Task: estimate the DFT (r2SCAN) result for Y3GaO6 in R3.
Answer: CBM effective mass 0.47 m_0